PBEsol predicts that Sc12C5S7 (P-31m) has a phonon-limited resistivity at 300 K along the best direction of 20.41 μΩ cm, a ratio of the highest to the lowest resistivity by direction of 5.28, a phonon-limited resistivity at 77 K by Ziman's formula of 1.83 μΩ cm, a rise of the phonon-limited resistivity with temperature at 300 K of 0.452 % per K, a Drude lifetime of the electrons at 300 K of 23.1 fs and a plasma energy in PBEsol of 2.75 eV.